Relaxed structures from a DFT study of these cases:
- atomic H on the Al/Ru-terminated RuAl(110) surface; 1.3 H atoms/nm²
- subsurface interstitial H under the Al/Ru-terminated RuAl(110) surface; 1.3 H atoms/nm²
- inward diffusion of H at the Al/Ru-terminated RuAl(110) surface; 1.3 H atoms/nm²
- outward diffusion of H at the Al/Ru-terminated RuAl(110) surface; 1.3 H atoms/nm²
- the transition state for diffusion of H into the Al/Ru-terminated RuAl(110) surface; 1.3 H atoms/nm²

They can include metastable forms, forms that only their symmetry keeps from distorting, and reference structures, such as a clean host or a free molecule. Many lattices were held, and may come from another functional. Learned potentials proposed many of the starting structures, and made any amorphous part.

A slab (36 Al, 1 H and 36 Ru atoms), relaxed in rev-vdW-DF2 with the first 24 atoms held:
73
Lattice="8.9748 0 0 -2.9916 8.4615 0 0 0 24.1" pbc="T T F"
Ru 4.487 0 5.5
Al 1.994 0.705 5.5
Ru -0.499 1.41 5.5
Al 5.983 2.115 5.5
Ru 3.49 2.821 5.5
Al 0.997 3.526 5.5
Ru -1.496 4.231 5.5
Al 4.986 4.936 5.5
Ru 2.493 5.641 5.5
Al 0 6.346 5.5
Ru -2.493 7.051 5.5
Al 3.989 7.756 5.5
Al 0 0 7.615
Ru 6.482 0.705 7.615
Al 3.989 1.41 7.615
Ru 1.496 2.115 7.615
Al -0.997 2.821 7.615
Ru 5.485 3.526 7.615
Al 2.992 4.231 7.615
Ru 0.499 4.936 7.615
Al -1.994 5.641 7.615
Ru 4.487 6.346 7.615
Al 1.994 7.051 7.615
Ru -0.499 7.756 7.615
Ru 4.488 0 9.722
Al 1.994 0.707 9.718
Ru -0.499 1.411 9.719
Al 5.983 2.116 9.712
Ru 3.49 2.821 9.721
Al 0.997 3.526 9.715
Ru -1.495 4.23 9.719
Al 4.986 4.935 9.712
Ru 2.493 5.64 9.72
Al 0 6.345 9.718
Ru -2.493 7.052 9.72
Al 3.989 7.756 9.711
Al -0.001 0.003 11.831
Ru 6.478 0.704 11.829
Al 3.986 1.412 11.836
Ru 1.493 2.121 11.842
Al 7.977 2.821 11.837
Ru 5.483 3.525 11.83
Al 2.992 4.23 11.842
Ru 0.501 4.931 11.842
Al -1.993 5.638 11.832
Ru 4.488 6.346 11.829
Al 1.994 7.048 11.836
Ru -0.499 7.756 11.838
Ru 4.489 -0.001 13.932
Al 1.996 0.712 13.94
Ru 8.476 1.408 13.934
Al 5.984 2.114 13.933
Ru 3.494 2.82 13.944
Ru 7.477 4.231 13.936
Al 4.988 4.939 13.934
Ru 2.494 5.643 13.943
Al 0.003 6.34 13.94
Ru -2.492 7.052 13.925
Al 3.99 7.756 13.931
Al 0.997 3.525 13.974
Ru 6.491 0.703 16.03
Al 7.976 2.817 16.034
Ru 5.492 3.524 16.029
Al 3.018 4.242 16.036
Al 6.974 5.647 16.044
Ru 4.489 6.356 16.033
Ru -0.499 7.755 16.021
Al -2.985 8.458 16.042
Al 3.999 1.402 16.055
Ru 1.504 2.101 16.096
Ru 0.492 4.951 16.096
Al 1.994 7.06 16.054
H 1.326 3.642 17.034

A slab (36 Al, 1 H and 36 Ru atoms), relaxed in rev-vdW-DF2 with the first 24 atoms held:
73
Lattice="8.9748 0 0 -2.9916 8.4615 0 0 0 24.1" pbc="T T F"
Ru 4.487 0 5.5
Al 1.994 0.705 5.5
Ru -0.499 1.41 5.5
Al 5.983 2.115 5.5
Ru 3.49 2.821 5.5
Al 0.997 3.526 5.5
Ru -1.496 4.231 5.5
Al 4.986 4.936 5.5
Ru 2.493 5.641 5.5
Al 0 6.346 5.5
Ru -2.493 7.051 5.5
Al 3.989 7.756 5.5
Al 0 0 7.615
Ru 6.482 0.705 7.615
Al 3.989 1.41 7.615
Ru 1.496 2.115 7.615
Al -0.997 2.821 7.615
Ru 5.485 3.526 7.615
Al 2.992 4.231 7.615
Ru 0.499 4.936 7.615
Al -1.994 5.641 7.615
Ru 4.487 6.346 7.615
Al 1.994 7.051 7.615
Ru -0.499 7.756 7.615
Ru 4.487 0.001 9.725
Al 1.995 0.704 9.713
Ru -0.498 1.41 9.722
Al 5.983 2.117 9.711
Ru 3.489 2.821 9.726
Al 0.997 3.525 9.713
Ru -1.495 4.231 9.721
Al 4.988 4.935 9.708
Ru 2.493 5.64 9.725
Al 0 6.348 9.714
Ru 6.481 7.051 9.719
Al 3.988 7.757 9.71
Ru 6.481 0.705 11.825
Al 3.99 1.415 11.848
Ru 1.494 2.11 11.835
Al 7.976 2.822 11.838
Ru 5.48 3.531 11.829
Ru 0.497 4.937 11.832
Al -1.993 5.643 11.835
Ru 4.478 6.337 11.822
Al 1.992 7.051 11.847
Ru -0.496 7.76 11.838
Al 5.982 8.457 11.836
Al 2.986 4.224 11.855
Al 1.99 0.696 13.943
Ru 8.476 1.407 13.935
Al 5.983 2.122 13.925
Al 0.995 3.525 13.931
Ru -1.496 4.237 13.937
Al 4.979 4.93 13.942
Al -0.006 6.35 13.938
Ru 6.47 7.043 13.936
Al 3.985 7.752 13.919
Ru 4.494 0.004 13.955
Ru 3.487 2.815 13.961
Ru 2.488 5.641 13.955
Ru 6.529 0.715 16.012
Ru 1.498 2.138 16.032
Al -0.987 2.837 16.041
Ru 5.486 3.512 16.036
Ru 0.51 4.926 16.032
Al -1.988 5.647 16.045
Ru 4.484 6.365 16.033
Al -2.947 8.459 16.041
Al 3.996 1.394 16.086
Al 3.008 4.242 16.08
Al 1.992 7.063 16.081
Ru -0.462 7.76 16.062
H 0.578 8.119 17.333

A slab (36 Al, 1 H and 36 Ru atoms), relaxed in rev-vdW-DF2 with the first 24 atoms held:
73
Lattice="8.9748 0 0 -2.9916 8.4615 0 0 0 24.1" pbc="T T F"
Ru 4.487 0 5.5
Al 1.994 0.705 5.5
Ru -0.499 1.41 5.5
Al 5.983 2.115 5.5
Ru 3.49 2.821 5.5
Al 0.997 3.526 5.5
Ru -1.496 4.231 5.5
Al 4.986 4.936 5.5
Ru 2.493 5.641 5.5
Al 0 6.346 5.5
Ru -2.493 7.051 5.5
Al 3.989 7.756 5.5
Al 0 0 7.615
Ru 6.482 0.705 7.615
Al 3.989 1.41 7.615
Ru 1.496 2.115 7.615
Al -0.997 2.821 7.615
Ru 5.485 3.526 7.615
Al 2.992 4.231 7.615
Ru 0.499 4.936 7.615
Al -1.994 5.641 7.615
Ru 4.487 6.346 7.615
Al 1.994 7.051 7.615
Ru -0.499 7.756 7.615
Ru 4.485 0.002 9.724
Al 1.994 0.707 9.71
Ru -0.498 1.41 9.722
Al 5.983 2.12 9.716
Ru 3.493 2.821 9.726
Al 0.998 3.525 9.714
Ru -1.494 4.232 9.723
Al 4.988 4.932 9.715
Ru 2.492 5.638 9.725
Al 0.001 6.345 9.713
Ru -2.494 7.052 9.723
Al 3.987 7.756 9.699
Al 0 0.002 11.848
Ru 6.482 0.692 11.817
Al 3.989 1.411 11.847
Ru 1.499 2.112 11.83
Al 7.975 2.808 11.838
Ru 5.486 3.527 11.85
Al 2.989 4.231 11.847
Ru 0.492 4.932 11.834
Al 6.971 5.648 11.839
Ru 4.48 6.357 11.816
Al 1.985 7.048 11.839
Ru -0.503 7.761 11.828
Al 1.993 0.709 13.943
Al 5.984 2.027 13.914
Al 1.025 3.504 13.937
Ru -1.432 4.252 13.929
Al 4.922 5.007 13.914
Ru 2.471 5.647 13.945
Al -0.004 6.374 13.935
Al 3.985 7.755 13.933
Ru 1.487 8.453 13.947
Ru -0.499 1.412 13.952
Ru 3.5 2.822 13.958
Ru 6.479 7.051 13.951
H 6.083 3.743 14.653
Ru 6.477 0.69 16.047
Ru 0.477 4.932 16.027
Ru 4.472 6.36 16.048
Al 8.972 0.003 16.062
Al 3.98 1.393 16.071
Ru 1.492 2.113 16.051
Al 7.977 2.801 16.088
Ru 5.438 3.51 16.133
Al 2.971 4.244 16.067
Al 6.963 5.655 16.087
Al 1.978 7.045 16.062
Ru -0.507 7.754 16.051

A slab (36 Al, 1 H and 36 Ru atoms), relaxed in rev-vdW-DF2 with the first 24 atoms held:
73
Lattice="8.9748 0 0 -2.9916 8.4615 0 0 0 24.1" pbc="T T F"
Ru 4.487 0 5.5
Al 1.994 0.705 5.5
Ru -0.499 1.41 5.5
Al 5.983 2.115 5.5
Ru 3.49 2.821 5.5
Al 0.997 3.526 5.5
Ru -1.496 4.231 5.5
Al 4.986 4.936 5.5
Ru 2.493 5.641 5.5
Al 0 6.346 5.5
Ru -2.493 7.051 5.5
Al 3.989 7.756 5.5
Al 0 0 7.615
Ru 6.482 0.705 7.615
Al 3.989 1.41 7.615
Ru 1.496 2.115 7.615
Al -0.997 2.821 7.615
Ru 5.485 3.526 7.615
Al 2.992 4.231 7.615
Ru 0.499 4.936 7.615
Al -1.994 5.641 7.615
Ru 4.487 6.346 7.615
Al 1.994 7.051 7.615
Ru -0.499 7.756 7.615
Ru 4.488 0 9.722
Al 1.994 0.711 9.707
Ru 8.476 1.407 9.722
Al 5.982 2.118 9.715
Ru 3.49 2.823 9.724
Al 0.996 3.524 9.712
Ru 7.478 4.232 9.719
Al 4.986 4.935 9.713
Ru 2.492 5.64 9.721
Al 0 6.344 9.714
Ru -2.493 7.053 9.723
Al 3.988 7.754 9.714
Ru 6.484 0.703 11.831
Al 3.994 1.417 11.837
Ru 1.496 2.116 11.835
Al -0.993 2.814 11.827
Ru 5.487 3.533 11.84
Al 2.993 4.233 11.845
Ru 0.501 4.93 11.835
Al -1.99 5.652 11.838
Ru 4.491 6.342 11.836
Al 2 7.05 11.838
Ru -0.499 7.771 11.817
Al 5.983 8.455 11.851
Ru 4.497 0.012 13.941
Al 1.995 0.706 13.934
Ru -0.496 1.413 13.941
Al 5.979 2.105 13.938
Ru 3.49 2.819 13.942
Al 1.008 3.525 13.948
Ru 7.447 4.207 13.919
Al 0.05 6.405 13.875
Al 3.998 7.756 13.934
Al 4.979 4.943 13.959
Ru 2.498 5.642 13.954
Ru -2.48 7.041 13.963
H -0.709 5.199 15.046
Ru 6.473 0.701 16.04
Ru 1.508 2.107 16.044
Ru 5.498 3.499 16.048
Ru 4.452 6.375 16.05
Ru -0.518 7.753 16.031
Al 8.965 0.011 16.057
Al 3.982 1.401 16.056
Al 7.984 2.8 16.073
Al 3.025 4.22 16.069
Ru 0.538 4.918 16.107
Al 1.968 7.06 16.067
Al 6.873 5.662 16.215

A slab (36 Al, 1 H and 36 Ru atoms), relaxed in rev-vdW-DF2 with the first 24 atoms held:
73
Lattice="8.9748 0 0 -2.9916 8.4615 0 0 0 24.1" pbc="T T F"
Ru 4.487 0 5.5
Al 1.994 0.705 5.5
Ru -0.499 1.41 5.5
Al 5.983 2.115 5.5
Ru 3.49 2.821 5.5
Al 0.997 3.526 5.5
Ru -1.496 4.231 5.5
Al 4.986 4.936 5.5
Ru 2.493 5.641 5.5
Al 0 6.346 5.5
Ru -2.493 7.051 5.5
Al 3.989 7.756 5.5
Al 0 0 7.615
Ru 6.482 0.705 7.615
Al 3.989 1.41 7.615
Ru 1.496 2.115 7.615
Al -0.997 2.821 7.615
Ru 5.485 3.526 7.615
Al 2.992 4.231 7.615
Ru 0.499 4.936 7.615
Al -1.994 5.641 7.615
Ru 4.487 6.346 7.615
Al 1.994 7.051 7.615
Ru -0.499 7.756 7.615
Al 1.996 0.706 9.713
Ru -0.497 1.409 9.722
Al 5.984 2.117 9.716
Ru 3.491 2.822 9.721
Al 0.998 3.524 9.714
Ru -1.496 4.231 9.723
Al 4.987 4.935 9.713
Ru 2.492 5.642 9.723
Al -0.003 6.351 9.707
Ru -2.494 7.053 9.723
Al 3.99 7.757 9.714
Ru 1.498 8.459 9.722
Al 8.973 0 11.844
Ru 6.483 0.702 11.833
Al 3.99 1.4 11.828
Ru 1.497 2.111 11.837
Al 7.971 2.82 11.838
Ru 5.478 3.529 11.841
Al 2.982 4.237 11.838
Ru 0.491 4.948 11.817
Al 6.975 5.643 11.839
Ru 4.487 6.344 11.836
Ru -0.5 7.757 11.835
Al 1.997 7.049 11.852
Ru 4.487 0.002 13.945
Al 1.992 0.699 13.95
Al 6.001 2.106 13.941
Ru 3.532 2.822 13.918
Al 0.914 3.542 13.876
Ru 7.458 4.24 13.944
Al -0.003 6.349 13.934
Ru -2.493 7.052 13.946
Al 3.983 7.749 13.938
Ru 8.476 1.404 13.951
Al 4.977 4.952 13.959
Ru 2.485 5.626 13.964
H 2.268 3.083 15.037
Ru 6.488 0.708 16.042
Ru 5.49 3.508 16.046
Ru 0.506 4.946 16.031
Ru -0.5 7.737 16.046
Al 3.998 1.392 16.076
Ru 1.481 2.089 16.11
Al -0.989 2.831 16.064
Al 6.971 5.63 16.067
Ru 4.495 6.381 16.056
Al 1.997 7.064 16.06
Al -2.987 8.455 16.067
Al 3.053 4.313 16.217

A slab (36 Al, 1 H and 36 Ru atoms), relaxed in rev-vdW-DF2 with the first 24 atoms held:
73
Lattice="8.9748 0 0 -2.9916 8.4615 0 0 0 24.1" pbc="T T F"
Ru 4.487 0 5.5
Al 1.994 0.705 5.5
Ru -0.499 1.41 5.5
Al 5.983 2.115 5.5
Ru 3.49 2.821 5.5
Al 0.997 3.526 5.5
Ru -1.496 4.231 5.5
Al 4.986 4.936 5.5
Ru 2.493 5.641 5.5
Al 0 6.346 5.5
Ru -2.493 7.051 5.5
Al 3.989 7.756 5.5
Al 0 0 7.615
Ru 6.482 0.705 7.615
Al 3.989 1.41 7.615
Ru 1.496 2.115 7.615
Al -0.997 2.821 7.615
Ru 5.485 3.526 7.615
Al 2.992 4.231 7.615
Ru 0.499 4.936 7.615
Al -1.994 5.641 7.615
Ru 4.487 6.346 7.615
Al 1.994 7.051 7.615
Ru -0.499 7.756 7.615
Ru 4.488 -0.001 9.724
Al 1.995 0.692 9.702
Ru -0.498 1.409 9.723
Al 5.978 2.114 9.713
Ru 3.486 2.819 9.729
Al 0.996 3.525 9.704
Ru -1.496 4.231 9.723
Al 4.984 4.935 9.711
Ru 2.49 5.639 9.727
Al -0.007 6.356 9.701
Ru 6.477 7.049 9.726
Al 3.987 7.754 9.712
Ru 6.474 0.687 11.84
Ru 1.527 2.062 11.835
Al 7.876 2.786 11.815
Ru 5.461 3.532 11.839
Ru 0.486 4.994 11.834
Al 6.963 5.638 11.849
Ru 4.484 6.345 11.841
Al 5.972 8.452 11.85
Al 4.008 1.401 11.854
Al 2.995 4.238 11.853
Al 2.002 7.061 11.854
Ru -0.504 7.753 11.852
H 0.593 3.381 12.287
Al 5.983 2.114 13.942
Al 4.986 4.934 13.949
Al 1.995 0.702 13.973
Ru -0.495 1.413 13.951
Ru 3.491 2.818 13.957
Ru -1.492 4.228 13.951
Ru 2.494 5.641 13.959
Al 0 6.346 13.972
Ru -2.492 7.049 13.954
Al 3.992 7.756 13.951
Ru 1.495 8.459 13.961
Al 1.027 3.535 14.08
Ru 6.485 0.713 16.047
Ru 5.487 3.519 16.047
Al 3.993 1.406 16.072
Ru 1.501 2.088 16.093
Al -0.987 2.826 16.076
Al 2.988 4.223 16.086
Ru 0.492 4.961 16.092
Al 6.971 5.636 16.067
Ru 4.484 6.339 16.052
Al 2.001 7.06 16.074
Ru -0.502 7.752 16.062
Al 5.974 8.452 16.068

A slab (36 Al, 1 H and 36 Ru atoms), relaxed in rev-vdW-DF2 with the first 24 atoms held:
73
Lattice="8.9748 0 0 -2.9916 8.4615 0 0 0 24.1" pbc="T T F"
Ru 4.487 0 5.5
Al 1.994 0.705 5.5
Ru -0.499 1.41 5.5
Al 5.983 2.115 5.5
Ru 3.49 2.821 5.5
Al 0.997 3.526 5.5
Ru -1.496 4.231 5.5
Al 4.986 4.936 5.5
Ru 2.493 5.641 5.5
Al 0 6.346 5.5
Ru -2.493 7.051 5.5
Al 3.989 7.756 5.5
Al 0 0 7.615
Ru 6.482 0.705 7.615
Al 3.989 1.41 7.615
Ru 1.496 2.115 7.615
Al -0.997 2.821 7.615
Ru 5.485 3.526 7.615
Al 2.992 4.231 7.615
Ru 0.499 4.936 7.615
Al -1.994 5.641 7.615
Ru 4.487 6.346 7.615
Al 1.994 7.051 7.615
Ru -0.499 7.756 7.615
Al 5.018 4.948 9.633
Ru 4.49 0.001 9.73
Al 1.999 0.708 9.713
Ru -0.497 1.411 9.724
Al 5.985 2.112 9.71
Ru 3.492 2.827 9.734
Al 0.997 3.525 9.717
Ru -1.491 4.231 9.733
Ru 2.497 5.638 9.734
Al 0.004 6.349 9.713
Ru -2.489 7.056 9.731
Al 3.989 7.759 9.71
H 4.565 4.786 11.419
Ru 6.477 0.703 11.847
Ru 1.487 2.097 11.842
Ru 0.474 4.943 11.841
Ru -0.501 7.756 11.843
Al 0.006 0.011 11.851
Al 3.978 1.402 11.853
Al -0.979 2.812 11.851
Ru 5.514 3.472 11.865
Al 2.884 4.195 11.885
Al -1.992 5.649 11.854
Ru 4.475 6.404 11.866
Al 1.978 7.051 11.853
Al 1.992 0.704 13.953
Ru -0.497 1.411 13.96
Al 5.985 2.101 13.983
Ru 3.491 2.819 13.959
Al 0.99 3.526 13.952
Ru 7.476 4.229 13.955
Al 4.985 4.936 13.977
Ru 2.491 5.644 13.959
Al -0.005 6.345 13.953
Ru 6.479 7.052 13.957
Al 3.981 7.769 13.983
Ru 1.489 8.459 13.96
Al 0.001 0 16.07
Ru 6.482 0.706 16.073
Al 3.99 1.412 16.073
Ru 1.495 2.117 16.052
Al -0.998 2.823 16.069
Ru 5.484 3.527 16.066
Al 2.993 4.232 16.07
Ru 0.501 4.937 16.053
Al -1.992 5.642 16.067
Ru 4.49 6.346 16.065
Al 1.997 7.053 16.074
Ru -0.495 7.758 16.053

A slab (36 Al, 1 H and 36 Ru atoms), relaxed in rev-vdW-DF2 with the first 24 atoms held:
73
Lattice="8.9748 0 0 -2.9916 8.4615 0 0 0 24.1" pbc="T T F"
Ru 4.487 0 5.5
Al 1.994 0.705 5.5
Ru -0.499 1.41 5.5
Al 5.983 2.115 5.5
Ru 3.49 2.821 5.5
Al 0.997 3.526 5.5
Ru -1.496 4.231 5.5
Al 4.986 4.936 5.5
Ru 2.493 5.641 5.5
Al 0 6.346 5.5
Ru -2.493 7.051 5.5
Al 3.989 7.756 5.5
Al 0 0 7.615
Ru 6.482 0.705 7.615
Al 3.989 1.41 7.615
Ru 1.496 2.115 7.615
Al -0.997 2.821 7.615
Ru 5.485 3.526 7.615
Al 2.992 4.231 7.615
Ru 0.499 4.936 7.615
Al -1.994 5.641 7.615
Ru 4.487 6.346 7.615
Al 1.994 7.051 7.615
Ru -0.499 7.756 7.615
Ru 4.486 0.002 9.725
Al 1.997 0.707 9.718
Ru 8.479 1.392 9.709
Al 5.981 2.112 9.712
Ru 3.49 2.821 9.727
Al 0.993 3.514 9.709
Ru 7.475 4.232 9.725
Al 4.983 4.937 9.713
Ru 2.485 5.634 9.733
Al -0.008 6.355 9.701
Ru 6.478 7.053 9.726
Al 3.982 7.748 9.709
Ru 6.471 0.683 11.834
Al 3.985 1.409 11.847
Ru 1.493 2.119 11.846
Al 7.931 2.748 11.78
Ru 5.483 3.526 11.838
Ru 0.53 4.962 11.8
Al 6.968 5.648 11.845
Ru 4.485 6.348 11.836
Ru -0.503 7.757 11.842
Al -0.001 0.001 11.854
Al 3 4.224 11.857
Al 1.996 7.059 11.853
H -0.302 4.012 12.908
Al 5.985 2.092 13.937
Al 4.96 4.947 13.941
Al 1.991 0.707 13.95
Ru 8.474 1.415 13.954
Ru 3.514 2.81 13.956
Al 1.077 3.487 14.031
Ru 7.425 4.227 14.005
Ru 2.484 5.639 13.957
Al -0.005 6.352 13.955
Ru 6.479 7.049 13.956
Al 3.987 7.755 13.952
Ru 1.49 8.458 13.956
Ru 5.502 3.528 16.038
Ru 6.483 0.703 16.057
Al 4.002 1.409 16.071
Ru 1.509 2.084 16.088
Al -0.976 2.808 16.096
Al 2.995 4.219 16.077
Ru 0.499 4.94 16.059
Al -1.997 5.663 16.104
Ru 4.48 6.343 16.056
Al 1.993 7.052 16.072
Ru -0.499 7.761 16.052
Al 5.975 8.454 16.065

A slab (36 Al, 1 H and 36 Ru atoms), relaxed in rev-vdW-DF2 with the first 24 atoms held:
73
Lattice="8.9748 0 0 -2.9916 8.4615 0 0 0 24.1" pbc="T T F"
Ru 4.487 0 5.5
Al 1.994 0.705 5.5
Ru -0.499 1.41 5.5
Al 5.983 2.115 5.5
Ru 3.49 2.821 5.5
Al 0.997 3.526 5.5
Ru -1.496 4.231 5.5
Al 4.986 4.936 5.5
Ru 2.493 5.641 5.5
Al 0 6.346 5.5
Ru -2.493 7.051 5.5
Al 3.989 7.756 5.5
Al 0 0 7.615
Ru 6.482 0.705 7.615
Al 3.989 1.41 7.615
Ru 1.496 2.115 7.615
Al -0.997 2.821 7.615
Ru 5.485 3.526 7.615
Al 2.992 4.231 7.615
Ru 0.499 4.936 7.615
Al -1.994 5.641 7.615
Ru 4.487 6.346 7.615
Al 1.994 7.051 7.615
Ru -0.499 7.756 7.615
Ru 4.479 0.013 9.707
Al 1.984 0.699 9.708
Ru 8.474 1.413 9.724
Al 5.986 2.117 9.716
Ru 3.491 2.804 9.707
Al 0.997 3.522 9.715
Ru -1.493 4.229 9.727
Al 4.984 4.924 9.709
Ru 2.489 5.64 9.733
Al -0.005 6.349 9.715
Ru 6.473 7.045 9.733
Al 3.98 7.762 9.71
Ru 6.481 0.71 11.842
Ru 1.483 2.095 11.837
Ru 5.49 3.524 11.842
Al 2.992 4.12 11.811
Ru 0.51 4.938 11.84
Ru 4.532 6.358 11.815
Al 1.923 7.136 11.812
Ru -0.524 7.764 11.837
Al 8.964 0.011 11.851
Al 3.986 1.409 11.852
Al -0.995 2.825 11.852
Al -1.975 5.627 11.853
H 3.061 5.842 12.466
Al 5.983 2.117 13.949
Al 0.995 3.509 13.942
Al -0.014 6.355 13.94
Al 1.994 0.704 13.952
Ru 8.475 1.41 13.957
Ru 3.49 2.819 13.96
Ru -1.49 4.229 13.961
Al 4.997 4.925 13.958
Ru 2.464 5.628 14.016
Ru 6.477 7.049 13.953
Al 3.989 7.766 13.957
Ru 1.496 8.46 13.96
Ru 0.513 4.943 16.041
Ru 6.485 0.713 16.056
Al 3.991 1.41 16.072
Ru 1.497 2.107 16.056
Al -0.987 2.824 16.07
Ru 5.49 3.52 16.059
Al 3.003 4.207 16.105
Al -1.993 5.642 16.067
Ru 4.487 6.342 16.054
Al 1.993 7.076 16.104
Ru -0.5 7.758 16.056
Al 5.979 8.456 16.068

A slab (36 Al, 1 H and 36 Ru atoms), relaxed in rev-vdW-DF2 with the first 24 atoms held:
73
Lattice="8.9748 0 0 -2.9916 8.4615 0 0 0 24.1" pbc="T T F"
Ru 4.487 0 5.5
Al 1.994 0.705 5.5
Ru -0.499 1.41 5.5
Al 5.983 2.115 5.5
Ru 3.49 2.821 5.5
Al 0.997 3.526 5.5
Ru -1.496 4.231 5.5
Al 4.986 4.936 5.5
Ru 2.493 5.641 5.5
Al 0 6.346 5.5
Ru -2.493 7.051 5.5
Al 3.989 7.756 5.5
Al 0 0 7.615
Ru 6.482 0.705 7.615
Al 3.989 1.41 7.615
Ru 1.496 2.115 7.615
Al -0.997 2.821 7.615
Ru 5.485 3.526 7.615
Al 2.992 4.231 7.615
Ru 0.499 4.936 7.615
Al -1.994 5.641 7.615
Ru 4.487 6.346 7.615
Al 1.994 7.051 7.615
Ru -0.499 7.756 7.615
Ru 4.487 0.002 9.722
Al 1.995 0.703 9.711
Ru -0.498 1.408 9.721
Al 5.983 2.116 9.713
Ru 3.49 2.819 9.724
Al 0.997 3.525 9.713
Ru -1.497 4.233 9.722
Al 4.984 4.938 9.713
Ru 2.492 5.641 9.723
Al -0.001 6.35 9.712
Ru 6.481 7.051 9.723
Al 3.988 7.754 9.714
Ru 6.483 0.705 11.829
Al 3.991 1.409 11.847
Ru 1.499 2.108 11.829
Al -0.995 2.822 11.829
Ru 5.483 3.53 11.832
Al 2.991 4.229 11.84
Ru 0.498 4.944 11.826
Al -1.995 5.647 11.845
Ru 4.49 6.345 11.841
Al 1.995 7.057 11.841
Ru -0.5 7.759 11.838
Al 5.983 8.457 11.845
Ru -0.501 1.419 13.928
Al 5.978 2.11 13.922
Ru 3.487 2.822 13.945
Al 0.999 3.531 13.907
Ru 7.48 4.224 13.929
Ru 2.497 5.646 13.935
Al 0.001 6.339 13.94
Al 3.984 7.766 13.94
Al 1.989 0.71 13.95
Al 4.989 4.93 13.953
Ru 6.468 7.048 13.963
Ru 1.489 8.457 13.953
H -2.139 7.178 15.719
Ru 6.435 0.715 16.041
Ru 1.506 2.204 16.034
Al 7.96 2.812 16.04
Ru 5.461 3.462 16.043
Ru 0.538 4.895 16.032
Ru 4.543 6.392 16.042
Ru -0.523 7.725 16.05
Al -0.067 0.229 16.144
Al 3.931 1.381 16.07
Al 3.052 4.296 16.056
Al 7.03 5.416 16.145
Al 2.004 7.027 16.062

A slab (36 Al, 1 H and 36 Ru atoms), relaxed in rev-vdW-DF2 with the first 24 atoms held:
73
Lattice="8.9748 0 0 -2.9916 8.4615 0 0 0 24.1" pbc="T T F"
Ru 4.487 0 5.5
Al 1.994 0.705 5.5
Ru -0.499 1.41 5.5
Al 5.983 2.115 5.5
Ru 3.49 2.821 5.5
Al 0.997 3.526 5.5
Ru -1.496 4.231 5.5
Al 4.986 4.936 5.5
Ru 2.493 5.641 5.5
Al 0 6.346 5.5
Ru -2.493 7.051 5.5
Al 3.989 7.756 5.5
Al 0 0 7.615
Ru 6.482 0.705 7.615
Al 3.989 1.41 7.615
Ru 1.496 2.115 7.615
Al -0.997 2.821 7.615
Ru 5.485 3.526 7.615
Al 2.992 4.231 7.615
Ru 0.499 4.936 7.615
Al -1.994 5.641 7.615
Ru 4.487 6.346 7.615
Al 1.994 7.051 7.615
Ru -0.499 7.756 7.615
Ru 4.488 0 9.72
Al 1.995 0.703 9.714
Ru -0.498 1.412 9.725
Al 5.982 2.117 9.707
Ru 3.489 2.82 9.722
Al 0.997 3.526 9.715
Ru -1.494 4.231 9.725
Al 4.987 4.935 9.71
Ru 2.493 5.64 9.722
Al 0 6.347 9.714
Ru -2.492 7.05 9.725
Al 3.99 7.755 9.71
Ru 6.492 0.713 11.818
Al 3.989 1.409 11.837
Ru 1.497 2.111 11.833
Ru 5.489 3.522 11.828
Al 2.992 4.227 11.84
Ru 0.5 4.942 11.835
Al 6.98 5.638 11.849
Ru 4.488 6.342 11.825
Al 1.997 7.055 11.837
Ru -0.501 7.753 11.841
Al -2.99 8.458 11.846
Al -0.992 2.827 11.852
Ru 4.501 0.007 13.936
Al 2.001 0.697 13.945
Al 5.991 2.119 13.935
Ru 3.49 2.812 13.938
Al 1 3.524 13.927
Al 4.985 4.927 13.93
Ru 2.492 5.642 13.934
Al 0.004 6.356 13.945
Al 3.993 7.758 13.915
Ru -0.494 1.408 13.95
Ru -1.492 4.236 13.959
Ru 6.475 7.045 13.958
Ru 6.49 0.682 16.03
Al 3.979 1.396 16.046
Ru 1.488 2.135 16.033
Ru 5.485 3.527 16.034
Al 2.994 4.221 16.042
Ru 0.503 4.906 16.031
Ru 4.438 6.345 16.014
Al 1.952 7.049 16.037
Al 0.014 0 16.077
Al 7.962 2.806 16.073
Al 6.972 5.648 16.087
Ru -0.531 7.741 16.068
H -1.611 7.366 17.304

A slab (36 Al, 1 H and 36 Ru atoms), relaxed in rev-vdW-DF2 with the first 24 atoms held:
73
Lattice="8.9748 0 0 -2.9916 8.4615 0 0 0 24.1" pbc="T T F"
Ru 4.487 0 5.5
Al 1.994 0.705 5.5
Ru -0.499 1.41 5.5
Al 5.983 2.115 5.5
Ru 3.49 2.821 5.5
Al 0.997 3.526 5.5
Ru -1.496 4.231 5.5
Al 4.986 4.936 5.5
Ru 2.493 5.641 5.5
Al 0 6.346 5.5
Ru -2.493 7.051 5.5
Al 3.989 7.756 5.5
Al 0 0 7.615
Ru 6.482 0.705 7.615
Al 3.989 1.41 7.615
Ru 1.496 2.115 7.615
Al -0.997 2.821 7.615
Ru 5.485 3.526 7.615
Al 2.992 4.231 7.615
Ru 0.499 4.936 7.615
Al -1.994 5.641 7.615
Ru 4.487 6.346 7.615
Al 1.994 7.051 7.615
Ru -0.499 7.756 7.615
Ru 4.486 0.002 9.726
Al 1.995 0.705 9.714
Ru -0.496 1.415 9.724
Al 5.984 2.116 9.713
Ru 3.489 2.817 9.725
Al 1.001 3.529 9.709
Ru -1.492 4.229 9.724
Al 4.994 4.921 9.702
Ru 2.501 5.644 9.734
Al 0.004 6.346 9.711
Ru -2.491 7.051 9.727
Al 3.986 7.772 9.702
Al 0.003 0.014 11.842
Ru 6.481 0.71 11.838
Al 3.986 1.409 11.845
Ru 1.494 2.121 11.833
Ru 5.488 3.521 11.837
Ru 0.505 4.934 11.831
Al -1.982 5.631 11.842
Ru 4.459 6.337 11.78
Ru -0.502 7.753 11.834
Al -0.996 2.822 11.851
Al 2.992 4.219 11.852
Al 1.985 7.06 11.852
H 5.093 6.565 13.314
Al 1.993 0.725 13.935
Al 1.004 3.537 13.946
Al 0.031 6.329 13.938
Ru 4.465 0.007 13.953
Ru -0.492 1.416 13.955
Al 5.984 2.115 13.957
Ru 3.481 2.807 13.955
Ru -1.487 4.232 13.955
Al 4.998 4.832 13.988
Ru 2.516 5.648 13.951
Ru -2.434 7.069 13.992
Al 3.928 7.848 13.99
Ru 4.485 6.344 16.036
Ru -0.521 7.748 16.032
Al 8.953 0.012 16.088
Ru 6.469 0.727 16.084
Al 3.974 1.401 16.072
Ru 1.492 2.115 16.051
Al -0.991 2.826 16.068
Ru 5.484 3.502 16.08
Al 2.994 4.226 16.07
Ru 0.506 4.939 16.056
Al 6.976 5.616 16.09
Al 1.991 7.06 16.066
